{"compound": "α-cristobalite SiO2(101) with 4.9 single silanols per nm²", "system": "band of the bend of OH bonded to Sn (mixed with the Si-O stretch of OH bonded to Si; motion of the slab's own bonds; the higher in wavenumber of 2 such; one mode per cell) at the reacting site before the step Sn-O-H* + HfCl4 → Sn-O-HfCl3* + HCl (earlier: SnCl4 binds at O-H and loses Cl as HCl, then H2O replaces the grafted group's Cl with OH, releasing HCl (three times)), 1.6 nm² cell", "method": "rev-vdW-DF2", "remark": "not checked against measurements", "infrared intensity (per cell, field normal to the surface) [km/mol]": 31}
{"compound": "a-InGaZnO₄ with 6.9 surface OH sites per nm²", "system": "band of the bend of OH bonded to Ga and In (the highest in wavenumber of 5 such; one mode per cell) at the reacting site after the step O-SiH2(NEt2)* + H2O → O-SiH2(OH)* + HNEt2 (earlier: SiH2(NEt2)2 binds at O-H and loses NEt2 as HNEt2), cell covering 1.2 square nanometres", "method": "PBEsol", "remark": "not checked against measurements; one small patch, and a learned potential made the glass; the product may have lower forms; rough, from few k-points", "infrared intensity (per cell, summed over both in-plane directions) [km/mol]": 150}
{"compound": "clean monoclinic HfO₂(-111) surface", "system": "band of the umbrella of CH3 bonded to Si (2 modes per cell) at the reacting site after the step SiMe2(NMe2)2 → SiMe2(NMe2)* + NMe2*, cell covering 1.3 square nanometres", "method": "rev-vdW-DF2", "remark": "not checked against measurements; the product may have lower forms", "infrared intensity (per cell, field normal to the surface) [km/mol]": 9.8}
{"compound": "adsorbate-free Si(001)-(2x1)", "system": "band of the antisymmetric C-H stretch of CH3 bonded to Si (2 modes per cell) at the reacting site after the step SiH3CH3(g) → SiH2CH3* + H* (at neighbouring atoms of two dimers in one row (bare Si and bare Ge)), cell covering 2.4 square nanometres", "method": "r2SCAN+rVV10", "remark": "not checked against measurements; the product may have lower forms", "infrared intensity (per cell, field normal to the surface) [km/mol]": 1.0}